First-principles data

Calculations on LaLuGa2O6 in I-42m with PBEsol yield an electron band mass of 0.51 m0.
Calculations on Sc5B2N7 in R3m, rhombohedral with PBEsol yield an electron band mass of 1.98 m0.
With LDA, we obtain for CuScBr4 in C2/m, monoclinic (remark: doubtful) an electron band mass of 1.01 m0.
With LDA, we obtain for ordered Si2.5Ge0.5P4 in Cc, monoclinic an electron band mass of 0.40 m0.